## cubic Mo$_{3}$Al intermetallic in Pm-3n, No. 223, free-standing [100] NW (diameter 0.97 nm), 24 atoms per unit cell, composition Al$_{6}$Mo$_{18}$
RPBE on rescaled r²SCAN geometries results
remark: functionals differ widely on its moments
N(E$_{F}$): 0.817 states/(eV atom)

## Al3Hf in I4/mmm, free-standing 1.05 nm diameter [100] nanowire, D022 structure, 20 atoms per repeat, as Al15Hf5
PBEsol on rescaled r²SCAN geometries results
remark: partly reconstructed from the ideal cut
N(E$_{F}$): 0.613 states/(eV atom)

## cubic Al in Fm-3m, No. 225, Ta randomly substituted for Al, concentration of 5.8 per 100 host sites
LDA on PBEsol geometries results
N(E$_{F}$): 0.41 states/(eV atom)

## Co$_{65}$Ti$_{35}$ as a non-crystalline solid, melt-quenched, collinear ferromagnetic initialisation
LDA on PBEsol geometries results
remark: a learned potential made the glass
DOS at the Fermi level: 1.1 states/(eV atom)

## orthorhombic zirconium silicide (ZrSi$_{2}$) in Cmcm, No. 63, free-standing (001) slab, 1.1 nm thick,, thickness of 6 atomic planes
PBEsol on rescaled r²SCAN geometries results
N(E$_{F}$): 0.244 states/(eV atom)

## ScAl in Pm-3m, free-standing 4.06 nm thick (110) film, 17 atomic layers
DFT-r2SCAN results
N(E$_{F}$): 0.405 states/(eV atom)

## hexagonal Ru in P6$_{3}$/mmc, No. 194, Ga randomly substituted for Ru, concentration of 12.0 per 100 host sites
LDA on PBEsol geometries results
N(E$_{F}$): 0.85 states/(eV atom)

## Al3Sc in Pm-3m, randomly placed Hf atoms on Sc sites, 2.9 per 100 lattice sites, or 12% of the Sc sites
r²SCAN on PBEsol geometries results
N(E$_{F}$): 0.29 states/(eV atom)